{"compound": "Hf(HBr)(NH)* dissociation into Hf(NH)* and HBr* on the Hf/N-terminated HfN(100) surface", "method": "rev-vdW-DF2", "remark": "the program warned about an electronic state; a lower path, on which other bonds change too, may exist; a reactant or product has no intact minimum", "TS Hf···Br distance (bond cleavage) [angstrom]": 3.40, "abs(ν_imag) at the TS, rigid slab [cm⁻¹]": 48, "total net Bader charge of the adsorbed species in the TS geometry [e]": -0.64, "zero-point energy contribution to the forward activation barrier [eV]": 0.02}